Relaxed structures from a DFT study of C on Si's site at the C core of the basal 30° Shockley partial in SiC (P63mc)

They can include metastable forms and reference structures, such as a clean host or a free molecule. Learned potentials proposed many of the starting structures, and made any amorphous part.

The defect in the dipole's cell (C449Si447), relaxed in r2SCAN:
896
Lattice="19.1785 -20.1684 -0.681 18.2296 20.1684 0.7312 0 0 12.3107" pbc="T T T"
Si 20.813 -2.199 0.132
C 15.393 -0.331 0.082
C 17.272 -17.957 0.193
Si 20.839 -17.333 0.197
C 20.894 -5.353 0.241
Si 19.102 -4.727 0.228
C 19.048 -2.833 0.157
C 24.429 -2.8 0.185
Si 15.488 -2.218 0.19
Si 26.206 -2.138 0.196
C 15.554 -15.434 0.286
C 20.89 -15.442 0.25
Si 19.115 -14.809 0.26
C 19.142 -12.913 0.291
C 24.504 -12.928 0.315
Si 15.585 -12.287 0.325
Si 20.926 -12.29 0.292
C 15.592 -10.402 0.324
C 20.932 -10.398 0.303
Si 17.369 -9.771 0.302
Si 22.714 -9.763 0.324
C 17.361 -7.878 0.284
C 22.705 -7.861 0.317
Si 15.582 -7.259 0.298
Si 20.917 -7.243 0.283
C 15.56 -5.374 0.27
Si 13.78 -4.755 0.31
Si 24.471 -4.696 0.278
C 13.742 -2.865 0.271
Si 10.291 -2.279 0.34
C 13.806 -12.903 0.364
C 10.257 -10.389 0.427
C 26.289 -10.407 0.384
Si 12.037 -9.773 0.375
C 12.033 -7.891 0.355
Si 10.254 -7.283 0.417
Si 26.285 -7.213 0.392
C 10.253 -5.411 0.421
C 26.279 -5.301 0.359
Si 28.072 -9.772 0.451
C 28.067 -7.859 0.477
Si 8.493 -4.768 0.495
Si 29.895 -4.701 0.544
C 8.515 -2.875 0.535
C 31.674 -5.353 0.597
C 29.94 -2.803 0.604
Si 8.736 0.266 0.613
C 3.226 -2.843 0.668
Si 5.005 -2.219 0.653
Si 31.755 -2.193 0.691
C 5.086 -0.326 0.753
C 31.881 -0.298 0.837
Si 3.334 0.313 0.78
Si 35.424 0.32 0.839
Si 30.143 0.343 0.91
C 3.43 2.203 0.876
Si 7.057 2.787 0.944
C 8.855 2.123 1.003
C 30.203 2.242 1.025
Si 33.741 2.845 0.962
C 7.094 4.682 0.999
Si 5.307 5.337 0.966
Si 7.115 7.855 1.04
Si 28.48 2.971 1.142
Si 10.701 5.279 1.121
Si 32.018 5.375 1.069
C 10.691 7.199 1.124
C 12.489 4.64 1.242
C 28.491 4.828 1.163
Si 26.71 5.421 1.24
C 26.709 7.298 1.231
Si 12.472 7.844 1.204
Si 28.488 7.906 1.172
C 12.465 9.746 1.216
Si 24.928 10.402 1.227
C 24.931 12.284 1.223
Si 12.473 12.92 1.248
C 24.996 2.252 1.315
Si 12.519 2.72 1.336
C 23.181 4.753 1.322
Si 16.076 5.347 1.327
Si 21.403 5.373 1.342
C 16.053 7.243 1.283
C 21.384 7.265 1.309
Si 17.828 7.874 1.304
Si 23.154 7.898 1.284
C 17.818 9.764 1.292
C 23.151 9.778 1.266
Si 14.248 10.385 1.261
Si 19.597 10.399 1.292
C 14.253 12.287 1.282
C 19.605 12.292 1.3
Si 17.828 12.914 1.309
Si 23.16 12.911 1.27
C 17.854 14.804 1.34
C 23.178 14.795 1.302
Si 16.083 15.437 1.34
Si 21.414 15.432 1.338
Si 25.07 0.352 1.436
C 14.344 2.188 1.418
C 19.703 2.216 1.427
Si 17.915 2.837 1.426
Si 23.221 2.865 1.371
C 17.865 4.725 1.358
C 16.135 17.333 1.401
Si 17.926 17.963 1.419
C 12.57 -0.301 1.51
C 23.338 -0.297 1.525
Si 19.8 0.321 1.533
C 18.007 19.859 1.497
C 18.052 -0.321 1.571
Si 14.41 0.304 1.555
C 19.934 -17.959 1.722
Si 18.169 -17.329 1.74
C 16.39 -2.844 1.728
C 21.726 -2.822 1.694
Si 18.145 -2.209 1.683
Si 23.497 -2.181 1.689
C 18.217 -15.439 1.794
Si 16.448 -14.805 1.824
Si 21.795 -14.815 1.798
C 21.82 -12.916 1.829
Si 18.252 -12.289 1.835
C 18.26 -10.4 1.84
Si 20.038 -9.767 1.838
C 14.694 -7.879 1.846
C 20.029 -7.871 1.824
Si 18.246 -7.251 1.816
C 18.223 -5.363 1.779
C 23.58 -5.335 1.819
Si 16.439 -4.736 1.79
Si 21.779 -4.717 1.775
C 27.205 -2.722 1.816
Si 12.81 -2.207 1.768
C 16.472 -12.912 1.855
Si 12.924 -12.274 1.914
Si 23.608 -12.294 1.851
C 12.928 -10.396 1.906
C 23.61 -10.397 1.869
Si 14.702 -9.77 1.866
Si 25.394 -9.762 1.913
C 25.387 -7.849 1.92
Si 12.913 -7.265 1.882
Si 23.597 -7.231 1.861
C 12.893 -5.379 1.863
Si 11.115 -4.755 1.942
Si 27.19 -4.656 1.904
Si 9.365 -9.773 1.974
C 9.363 -7.896 1.961
Si 7.592 -7.27 2.019
Si 28.966 -7.227 2.034
C 7.603 -5.391 2.041
C 11.069 -2.832 1.953
C 28.975 -5.32 2.051
Si 5.843 -4.745 2.105
Si 7.675 -2.248 2.118
Si 29.051 -2.16 2.144
Si 32.582 -4.724 2.16
C 5.885 -2.852 2.164
C 32.634 -2.826 2.228
Si 2.352 -2.208 2.218
C 7.843 -0.359 2.199
Si 34.434 -2.202 2.267
C 2.426 -0.313 2.295
Si 0.672 0.319 2.318
Si 6.037 0.29 2.279
Si 27.634 0.549 2.348
C 34.524 -0.306 2.367
Si 32.764 0.329 2.403
C 6.13 2.176 2.449
Si 4.348 2.82 2.433
C 29.274 -0.294 2.455
C 32.847 2.219 2.496
C 4.397 4.713 2.489
Si 9.782 2.733 2.624
Si 31.093 2.861 2.566
C 9.791 4.646 2.63
C 31.126 4.75 2.614
Si 8.002 5.309 2.562
C 8.008 7.22 2.586
C 27.619 2.368 2.705
Si 29.371 5.419 2.694
C 29.377 7.296 2.703
Si 9.794 7.844 2.652
C 9.788 9.751 2.679
Si 11.57 10.387 2.745
Si 25.85 2.918 2.824
C 25.827 4.791 2.798
Si 13.389 5.307 2.789
Si 24.054 5.397 2.844
C 13.372 7.215 2.755
C 18.721 7.254 2.85
C 24.043 7.283 2.82
Si 15.151 7.858 2.809
Si 20.493 7.884 2.846
Si 25.818 7.905 2.777
C 15.143 9.753 2.806
C 20.487 9.771 2.83
C 25.816 9.779 2.758
Si 16.925 10.391 2.829
Si 22.263 10.404 2.809
C 11.57 12.296 2.772
C 16.932 12.289 2.843
C 22.269 12.292 2.811
Si 15.153 12.913 2.831
Si 20.497 12.915 2.839
C 11.6 2.135 2.893
C 22.353 2.23 2.93
Si 15.236 2.819 2.946
C 15.189 4.708 2.864
C 20.526 4.736 2.893
Si 18.744 5.36 2.889
C 15.179 14.806 2.863
C 20.519 14.802 2.871
Si 18.751 15.436 2.889
C 18.799 17.33 2.947
C 26.051 -0.248 2.989
Si 22.44 0.335 3.046
C 17.033 2.205 2.973
Si 20.574 2.847 2.952
C 15.369 -0.331 3.105
C 20.692 -0.311 3.092
Si 17.128 0.311 3.075
C 19.044 -2.832 3.238
Si 15.48 -2.216 3.248
Si 20.809 -2.198 3.212
Si 11.755 0.259 3.226
C 17.272 -17.957 3.27
Si 20.839 -17.333 3.273
C 20.89 -15.442 3.327
Si 19.115 -14.809 3.338
C 15.557 -5.369 3.343
C 20.893 -5.353 3.321
Si 19.101 -4.727 3.307
C 13.729 -2.846 3.31
C 24.445 -2.787 3.261
Si 26.234 -2.118 3.28
C 15.554 -15.434 3.363
C 13.807 -12.903 3.441
C 19.142 -12.913 3.369
C 24.5 -12.923 3.393
Si 15.586 -12.287 3.401
Si 20.926 -12.289 3.369
C 15.592 -10.402 3.399
C 20.932 -10.397 3.38
Si 17.368 -9.77 3.379
Si 22.714 -9.763 3.401
C 12.034 -7.89 3.433
C 17.36 -7.876 3.36
C 22.704 -7.862 3.395
Si 15.58 -7.256 3.375
Si 20.916 -7.243 3.362
C 26.281 -5.3 3.435
Si 13.777 -4.746 3.374
Si 24.477 -4.69 3.355
C 10.257 -10.388 3.505
C 26.288 -10.404 3.462
Si 12.037 -9.772 3.451
Si 28.072 -9.771 3.528
Si 10.253 -7.284 3.485
Si 26.285 -7.213 3.469
C 10.248 -5.414 3.491
C 28.067 -7.858 3.554
Si 8.477 -4.787 3.584
Si 29.894 -4.702 3.626
C 8.474 -2.916 3.647
Si 10.226 -2.315 3.596
C 31.673 -5.353 3.675
C 3.225 -2.843 3.739
C 29.936 -2.805 3.694
Si 5.005 -2.219 3.721
Si 31.749 -2.188 3.775
C 5.09 -0.325 3.795
Si 3.335 0.313 3.836
Si 8.59 0.266 3.848
C 31.861 -0.294 3.934
Si 35.426 0.321 3.917
Si 30.103 0.352 4.006
C 3.431 2.203 3.95
Si 7.038 2.805 4.027
Si 33.742 2.846 4.039
Si 5.301 5.344 4.045
C 8.813 2.141 4.09
C 30.205 2.24 4.11
C 7.083 4.696 4.078
Si 32.019 5.375 4.147
Si 7.112 7.86 4.119
C 10.209 -0.507 4.151
Si 28.474 2.927 4.229
C 28.486 4.803 4.245
Si 10.699 5.296 4.198
C 10.69 7.209 4.201
C 12.5 4.682 4.327
Si 26.712 5.416 4.318
C 26.71 7.296 4.309
Si 12.473 7.845 4.28
Si 28.487 7.908 4.25
C 12.466 9.747 4.292
C 23.151 9.778 4.343
Si 14.249 10.386 4.339
Si 24.928 10.403 4.304
C 24.932 12.286 4.298
Si 12.473 12.92 4.326
Si 23.161 12.911 4.345
C 24.996 2.261 4.389
Si 12.533 2.791 4.42
Si 23.221 2.866 4.446
C 17.861 4.723 4.435
C 23.181 4.754 4.399
Si 16.072 5.345 4.403
Si 21.403 5.373 4.419
C 16.05 7.242 4.36
C 21.384 7.265 4.386
Si 17.826 7.874 4.381
Si 23.154 7.898 4.361
C 17.818 9.763 4.37
Si 19.597 10.398 4.37
C 14.254 12.288 4.36
C 19.605 12.292 4.378
Si 17.828 12.914 4.387
C 17.855 14.804 4.418
C 23.178 14.795 4.373
Si 16.083 15.437 4.417
Si 21.413 15.433 4.413
Si 25.109 0.369 4.497
C 14.353 2.191 4.491
C 19.698 2.215 4.505
Si 17.91 2.834 4.503
C 16.136 17.332 4.479
Si 17.926 17.963 4.496
C 18.023 -0.319 4.648
C 23.357 -0.289 4.587
Si 14.521 0.299 4.646
Si 19.784 0.32 4.61
C 18.008 19.859 4.576
C 12.83 -0.363 4.704
C 19.937 -17.96 4.8
Si 18.17 -17.33 4.818
C 16.371 -2.837 4.805
C 21.728 -2.819 4.77
Si 18.133 -2.207 4.76
Si 23.501 -2.174 4.761
C 18.218 -15.439 4.872
Si 16.448 -14.805 4.902
Si 21.791 -14.811 4.877
C 16.471 -12.911 4.932
C 21.818 -12.913 4.907
Si 18.252 -12.289 4.912
Si 23.607 -12.293 4.93
C 18.259 -10.4 4.917
C 23.61 -10.396 4.948
Si 14.707 -9.774 4.944
Si 20.038 -9.767 4.916
C 14.705 -7.89 4.923
C 20.027 -7.87 4.902
Si 18.243 -7.25 4.893
Si 23.597 -7.23 4.937
C 12.927 -5.41 4.94
C 18.217 -5.361 4.857
C 23.58 -5.334 4.893
Si 16.43 -4.732 4.868
Si 21.781 -4.715 4.851
C 27.196 -2.732 4.897
Si 12.866 -2.254 4.866
Si 12.925 -12.273 4.991
C 12.929 -10.394 4.984
Si 25.394 -9.76 4.992
C 9.366 -7.888 5.04
C 25.388 -7.848 4.998
Si 12.931 -7.28 4.958
Si 11.153 -4.834 5.016
Si 27.188 -4.659 4.982
C 11.164 -3.006 5.018
Si 9.366 -9.769 5.053
Si 7.59 -7.276 5.101
Si 28.965 -7.228 5.112
C 7.592 -5.403 5.125
C 28.973 -5.324 5.13
Si 5.831 -4.754 5.184
Si 32.584 -4.725 5.237
C 5.846 -2.868 5.245
Si 7.603 -2.249 5.201
Si 29.022 -2.149 5.223
C 32.639 -2.829 5.304
Si 2.359 -2.208 5.296
Si 34.436 -2.202 5.344
C 7.615 -0.356 5.303
C 2.445 -0.313 5.373
C 34.531 -0.307 5.442
Si 0.68 0.318 5.396
Si 5.931 0.305 5.374
C 29.161 -0.263 5.516
Si 32.776 0.33 5.472
C 6.103 2.19 5.528
Si 4.336 2.833 5.513
C 32.85 2.22 5.574
Si 31.097 2.863 5.64
C 4.389 4.721 5.567
Si 8.003 5.311 5.638
Si 9.799 2.741 5.688
C 9.797 4.653 5.704
C 31.128 4.752 5.691
C 8.008 7.222 5.664
Si 9.794 7.847 5.731
C 27.59 2.372 5.778
Si 29.372 5.421 5.763
C 13.373 7.224 5.838
C 29.378 7.298 5.777
C 9.788 9.753 5.758
C 25.817 9.781 5.835
Si 11.571 10.387 5.823
C 10.243 -0.513 5.893
Si 25.836 2.928 5.899
C 15.187 4.71 5.947
C 25.821 4.798 5.877
Si 13.391 5.322 5.878
Si 24.05 5.401 5.922
C 18.72 7.254 5.927
C 24.042 7.285 5.898
Si 15.153 7.862 5.888
Si 20.493 7.884 5.923
Si 25.818 7.906 5.853
C 15.144 9.755 5.884
C 20.487 9.771 5.907
Si 16.925 10.392 5.906
Si 22.263 10.404 5.887
C 11.57 12.296 5.85
C 16.933 12.289 5.92
C 22.271 12.293 5.889
Si 15.154 12.913 5.909
Si 20.498 12.916 5.917
C 15.18 14.805 5.94
C 20.521 14.803 5.949
C 25.945 -0.285 6.046
C 11.636 2.155 5.952
C 22.356 2.23 6.007
Si 15.23 2.821 6.028
Si 20.574 2.846 6.028
C 20.526 4.735 5.97
Si 18.743 5.359 5.966
Si 18.753 15.436 5.967
C 18.802 17.331 6.025
Si 22.448 0.335 6.113
Si 27.588 0.553 6.141
C 17.029 2.206 6.056
C 15.377 -0.325 6.237
C 20.694 -0.311 6.164
Si 11.863 0.27 6.184
Si 17.13 0.313 6.183
C 17.273 -17.957 6.348
C 19.041 -2.831 6.313
C 24.429 -2.8 6.34
Si 15.481 -2.213 6.345
Si 20.809 -2.198 6.287
Si 20.838 -17.332 6.353
C 15.554 -15.434 6.441
C 20.889 -15.442 6.406
Si 19.115 -14.808 6.416
C 19.142 -12.912 6.446
Si 20.926 -12.289 6.448
C 17.36 -7.876 6.439
Si 20.916 -7.243 6.439
C 15.558 -5.369 6.426
C 20.892 -5.352 6.397
Si 19.099 -4.726 6.384
Si 24.471 -4.696 6.433
C 13.732 -2.853 6.425
Si 26.206 -2.138 6.352
C 13.806 -12.902 6.519
C 24.502 -12.927 6.47
Si 15.585 -12.287 6.48
C 15.592 -10.401 6.48
C 20.932 -10.397 6.458
C 26.288 -10.405 6.541
Si 12.038 -9.77 6.531
Si 17.368 -9.77 6.457
Si 22.714 -9.762 6.479
C 12.035 -7.886 6.511
C 22.704 -7.86 6.473
Si 15.58 -7.256 6.453
Si 26.284 -7.213 6.548
C 26.279 -5.3 6.514
Si 13.778 -4.747 6.464
Si 10.249 -2.315 6.49
C 10.258 -10.388 6.582
Si 28.072 -9.771 6.607
C 28.067 -7.858 6.633
Si 10.254 -7.282 6.572
C 10.25 -5.41 6.577
Si 8.48 -4.782 6.651
Si 29.895 -4.701 6.699
C 8.488 -2.905 6.691
C 31.674 -5.353 6.753
C 3.224 -2.844 6.824
C 29.94 -2.803 6.759
Si 5.003 -2.22 6.809
Si 31.755 -2.193 6.846
Si 8.672 0.249 6.751
C 5.081 -0.326 6.912
Si 3.331 0.313 6.938
C 31.881 -0.298 6.993
Si 35.425 0.32 6.995
C 3.429 2.203 7.032
Si 30.143 0.344 7.066
C 8.849 2.115 7.147
Si 7.053 2.788 7.096
Si 33.742 2.845 7.117
Si 5.305 5.338 7.122
C 30.203 2.242 7.181
C 7.091 4.685 7.153
Si 32.018 5.375 7.225
Si 7.112 7.859 7.197
Si 28.48 2.971 7.297
C 28.491 4.828 7.318
Si 10.697 5.294 7.279
C 10.69 7.208 7.28
Si 28.488 7.906 7.327
C 12.495 4.68 7.413
Si 26.71 5.421 7.395
C 16.051 7.243 7.438
C 26.709 7.299 7.387
Si 12.472 7.846 7.363
Si 23.154 7.897 7.439
C 12.466 9.748 7.372
C 17.818 9.764 7.448
C 23.15 9.777 7.421
Si 14.249 10.386 7.417
Si 19.597 10.399 7.448
Si 24.927 10.401 7.383
C 14.254 12.288 7.438
C 24.93 12.283 7.379
Si 12.473 12.92 7.404
Si 23.16 12.91 7.426
C 24.996 2.252 7.47
Si 12.521 2.784 7.507
Si 23.221 2.865 7.526
C 17.863 4.725 7.513
C 23.181 4.753 7.477
Si 16.074 5.347 7.482
Si 21.403 5.372 7.497
C 21.384 7.265 7.464
Si 17.827 7.874 7.459
C 19.605 12.292 7.455
Si 17.829 12.914 7.464
C 17.855 14.804 7.496
C 23.177 14.793 7.457
Si 16.083 15.437 7.495
Si 21.413 15.432 7.494
Si 25.069 0.352 7.591
C 14.336 2.191 7.577
C 19.701 2.215 7.583
Si 17.913 2.836 7.581
C 16.136 17.333 7.557
Si 17.927 17.963 7.575
C 18.037 -0.32 7.733
C 23.336 -0.297 7.68
Si 19.792 0.321 7.691
C 18.008 19.859 7.654
C 21.724 -2.822 7.849
Si 18.139 -2.207 7.841
Si 23.496 -2.182 7.843
Si 14.44 0.302 7.758
C 19.935 -17.959 7.878
Si 18.17 -17.329 7.896
C 18.217 -15.439 7.95
C 18.219 -5.361 7.935
Si 16.434 -4.733 7.948
Si 21.778 -4.717 7.93
C 16.38 -2.839 7.889
C 12.657 -0.345 7.859
Si 16.448 -14.805 7.98
Si 21.795 -14.815 7.954
C 16.472 -12.912 8.01
C 21.82 -12.916 7.984
Si 18.252 -12.289 7.99
Si 23.608 -12.294 8.007
C 18.259 -10.4 7.995
C 23.61 -10.397 8.025
Si 14.702 -9.768 8.022
Si 20.038 -9.766 7.994
C 14.693 -7.876 8.001
C 20.028 -7.87 7.98
Si 12.914 -7.258 8.039
Si 18.245 -7.25 7.971
Si 23.596 -7.23 8.016
C 12.894 -5.368 8.024
C 23.579 -5.334 7.974
C 27.206 -2.722 7.971
Si 12.821 -2.224 7.962
Si 12.924 -12.273 8.069
C 12.928 -10.395 8.061
Si 9.365 -9.772 8.13
Si 25.394 -9.762 8.07
C 9.364 -7.896 8.117
C 25.387 -7.849 8.076
Si 11.112 -4.751 8.099
Si 27.19 -4.656 8.059
C 11.064 -2.825 8.107
Si 7.591 -7.273 8.178
Si 28.966 -7.227 8.19
C 7.601 -5.397 8.202
C 28.975 -5.32 8.207
Si 5.842 -4.748 8.262
Si 32.582 -4.724 8.316
C 5.882 -2.855 8.322
Si 7.671 -2.258 8.274
Si 29.051 -2.16 8.3
C 32.634 -2.826 8.384
Si 2.354 -2.208 8.375
Si 34.434 -2.202 8.423
C 7.843 -0.368 8.361
Si 6.038 0.287 8.44
C 2.43 -0.313 8.456
C 34.524 -0.307 8.522
Si 0.674 0.318 8.476
Si 27.634 0.549 8.502
C 29.273 -0.294 8.61
Si 32.764 0.329 8.558
C 6.131 2.174 8.604
Si 4.349 2.819 8.588
C 4.398 4.712 8.645
C 32.847 2.219 8.652
Si 31.093 2.861 8.722
Si 8.003 5.307 8.716
C 8.009 7.219 8.741
Si 9.781 2.726 8.776
C 9.791 4.642 8.782
C 31.126 4.75 8.77
Si 29.371 5.419 8.849
Si 9.794 7.843 8.81
C 9.788 9.75 8.836
C 27.619 2.368 8.86
C 13.373 7.219 8.919
C 29.377 7.297 8.858
Si 25.818 7.905 8.932
C 25.816 9.779 8.914
Si 11.57 10.387 8.902
C 11.57 12.296 8.928
C 11.603 2.136 9.046
Si 25.85 2.918 8.979
C 15.19 4.71 9.023
C 20.526 4.736 9.048
C 25.827 4.791 8.953
Si 13.392 5.312 8.96
Si 18.744 5.36 9.044
Si 24.054 5.397 8.999
C 18.721 7.254 9.005
C 24.043 7.283 8.976
Si 15.152 7.86 8.967
Si 20.493 7.884 9.001
C 15.143 9.754 8.962
C 20.487 9.771 8.985
Si 16.925 10.392 8.984
Si 22.263 10.403 8.965
C 16.932 12.289 8.998
C 22.27 12.292 8.967
Si 15.153 12.913 8.986
Si 20.497 12.915 8.995
C 15.179 14.806 9.018
C 20.52 14.802 9.027
Si 18.752 15.436 9.045
C 26.051 -0.248 9.144
C 17.033 2.206 9.13
C 22.353 2.23 9.085
Si 15.237 2.822 9.105
Si 20.573 2.847 9.107
C 18.8 17.33 9.103
C 20.692 -0.311 9.246
Si 22.44 0.335 9.2
C 15.36 -0.328 9.308
Si 17.125 0.312 9.253
C 17.272 -17.957 9.425
Si 20.842 -17.334 9.429
C 19.044 -2.832 9.393
C 24.445 -2.787 9.416
Si 15.478 -2.214 9.419
Si 20.809 -2.198 9.367
Si 26.234 -2.118 9.435
C 15.554 -15.434 9.518
C 20.891 -15.443 9.483
Si 19.116 -14.809 9.493
C 19.142 -12.913 9.524
C 24.502 -12.926 9.548
Si 20.927 -12.29 9.525
C 20.932 -10.398 9.535
Si 17.368 -9.769 9.534
C 17.359 -7.875 9.515
Si 15.579 -7.255 9.531
Si 20.916 -7.243 9.517
C 15.555 -5.366 9.501
C 20.892 -5.353 9.476
Si 13.774 -4.741 9.546
Si 19.1 -4.727 9.462
Si 24.477 -4.69 9.51
C 13.725 -2.836 9.502
Si 11.78 0.269 9.471
C 13.807 -12.903 9.597
Si 15.586 -12.287 9.556
C 15.592 -10.402 9.554
C 26.289 -10.408 9.619
Si 12.037 -9.772 9.606
Si 22.714 -9.764 9.557
C 12.034 -7.889 9.588
C 22.704 -7.862 9.551
Si 10.254 -7.283 9.64
Si 26.285 -7.213 9.624
C 10.25 -5.412 9.647
C 26.282 -5.301 9.59
C 10.257 -10.387 9.66
Si 28.072 -9.772 9.685
C 28.067 -7.859 9.71
Si 8.481 -4.784 9.74
C 31.673 -5.353 9.831
Si 29.894 -4.702 9.782
C 8.483 -2.91 9.803
C 29.936 -2.805 9.849
Si 10.237 -2.303 9.759
C 3.228 -2.842 9.897
Si 5.01 -2.22 9.88
Si 31.749 -2.188 9.93
C 5.106 -0.326 9.961
Si 3.344 0.311 9.998
Si 8.619 0.26 10.008
C 31.861 -0.294 10.089
Si 35.426 0.321 10.072
C 3.435 2.201 10.107
Si 30.102 0.352 10.161
C 8.816 2.131 10.242
Si 7.043 2.799 10.181
Si 33.742 2.846 10.194
C 7.087 4.69 10.233
Si 5.304 5.341 10.201
C 10.25 -0.49 10.344
C 30.205 2.24 10.265
Si 32.019 5.375 10.302
Si 7.114 7.854 10.276
Si 28.474 2.927 10.384
C 28.486 4.803 10.4
Si 10.703 5.28 10.355
C 10.692 7.199 10.357
Si 12.472 7.843 10.44
Si 28.487 7.908 10.405
C 12.465 9.746 10.45
C 24.996 2.262 10.544
C 12.498 4.654 10.495
Si 26.712 5.416 10.473
C 16.052 7.242 10.516
C 21.384 7.265 10.542
C 26.71 7.296 10.464
Si 17.827 7.874 10.537
Si 23.154 7.898 10.516
C 17.818 9.764 10.525
C 23.151 9.778 10.498
Si 14.248 10.385 10.495
Si 19.597 10.398 10.525
Si 24.928 10.403 10.46
C 14.253 12.287 10.515
C 19.605 12.292 10.534
C 24.932 12.286 10.456
Si 12.473 12.92 10.482
Si 17.828 12.914 10.542
Si 23.161 12.911 10.502
C 23.179 14.795 10.531
Si 12.538 2.745 10.592
Si 23.222 2.866 10.601
C 17.863 4.724 10.591
C 23.181 4.754 10.554
Si 16.075 5.346 10.561
Si 21.404 5.373 10.574
C 17.855 14.804 10.574
Si 16.083 15.437 10.573
Si 21.414 15.433 10.57
C 16.136 17.332 10.634
C 23.359 -0.289 10.741
Si 25.11 0.369 10.652
C 14.362 2.193 10.651
C 19.7 2.215 10.661
Si 17.912 2.835 10.66
Si 17.926 17.963 10.652
C 18.008 19.859 10.732
C 18.033 -0.319 10.808
Si 19.79 0.32 10.767
C 21.73 -2.819 10.924
Si 18.138 -2.208 10.918
Si 23.502 -2.174 10.916
Si 14.492 0.31 10.857
C 19.938 -17.961 10.955
Si 18.171 -17.33 10.973
C 18.218 -15.44 11.027
Si 21.793 -14.812 11.032
Si 18.244 -7.251 11.049
C 18.219 -5.362 11.013
C 23.581 -5.335 11.049
Si 16.433 -4.734 11.025
Si 21.781 -4.716 11.006
C 16.378 -2.84 10.964
Si 16.448 -14.805 11.057
C 16.471 -12.911 11.088
C 21.819 -12.914 11.062
Si 12.925 -12.273 11.146
Si 18.252 -12.289 11.067
Si 23.608 -12.295 11.085
C 12.929 -10.395 11.139
C 18.259 -10.4 11.072
C 23.61 -10.397 11.103
Si 14.707 -9.775 11.099
Si 20.038 -9.767 11.071
Si 25.394 -9.762 11.147
C 14.704 -7.891 11.079
C 20.028 -7.871 11.057
Si 12.93 -7.283 11.115
Si 23.597 -7.231 11.092
C 12.925 -5.415 11.1
Si 27.188 -4.659 11.137
C 27.196 -2.732 11.052
Si 12.854 -2.231 11.063
C 12.75 -0.298 11.059
Si 9.366 -9.768 11.208
C 9.366 -7.888 11.195
C 25.388 -7.849 11.153
Si 11.154 -4.834 11.175
C 11.166 -3.006 11.18
Si 7.592 -7.271 11.258
Si 28.965 -7.228 11.267
C 7.597 -5.396 11.284
C 28.973 -5.324 11.285
Si 5.835 -4.752 11.341
Si 32.584 -4.725 11.392
C 5.856 -2.865 11.404
Si 7.618 -2.245 11.358
Si 29.022 -2.149 11.379
C 32.638 -2.829 11.459
Si 2.36 -2.208 11.451
Si 34.436 -2.202 11.499
C 7.666 -0.356 11.479
C 2.446 -0.313 11.529
Si 5.963 0.301 11.54
C 34.53 -0.307 11.597
Si 0.681 0.317 11.551
Si 32.776 0.33 11.627
C 29.162 -0.263 11.672
C 6.112 2.186 11.686
C 32.85 2.22 11.729
Si 4.342 2.829 11.669
C 4.393 4.718 11.723
Si 9.822 2.683 11.843
Si 31.097 2.863 11.796
C 31.128 4.752 11.846
Si 8.013 5.292 11.794
C 8.014 7.209 11.819
C 27.59 2.372 11.934
C 9.816 4.616 11.86
Si 29.372 5.421 11.918
C 29.378 7.298 11.933
Si 9.796 7.84 11.887
C 9.788 9.748 11.913
C 25.821 4.798 12.032
Si 13.39 5.308 12.035
C 13.373 7.216 11.994
Si 15.152 7.859 12.044
Si 25.818 7.906 12.009
C 15.143 9.753 12.04
C 25.817 9.781 11.991
Si 11.57 10.387 11.979
Si 22.263 10.404 12.042
C 11.57 12.296 12.005
C 22.27 12.293 12.045
C 10.431 -0.422 12.055
C 11.669 1.952 12.12
Si 25.836 2.928 12.054
C 15.19 4.711 12.103
C 20.527 4.736 12.125
Si 18.745 5.36 12.122
Si 24.051 5.401 12.077
C 18.722 7.254 12.082
C 24.042 7.285 12.053
Si 20.494 7.884 12.079
C 20.487 9.771 12.063
Si 16.925 10.391 12.062
C 16.932 12.288 12.076
Si 15.153 12.912 12.064
Si 20.497 12.916 12.073
C 15.18 14.805 12.096
C 20.521 14.803 12.104
Si 18.753 15.436 12.122
C 25.945 -0.285 12.201
C 17.033 2.206 12.212
C 22.357 2.23 12.162
Si 15.236 2.825 12.186
Si 20.576 2.847 12.184
C 18.803 17.331 12.181
C 20.701 -0.311 12.319
C 11.853 0.235 12.286
Si 17.139 0.312 12.339
Si 22.453 0.335 12.268
Si 27.589 0.553 12.296
